The reaction O-H* + Si2Cl6 → O-Si(SiCl3)Cl2* + HCl (first ligand exchange; SiCl3 = trichlorosilyl) on hydroxylated wurtzite ZnO(10-10) with 3.0 terminal OH, 3.0 bridging OH and 3.0 H$_{2}$O per nm² (surface supercell of 1.34 nm²) was studied in r²SCAN+rVV10, where its Si-O internuclear distance across the new bond in the optimized product structure equals 1.59 Å.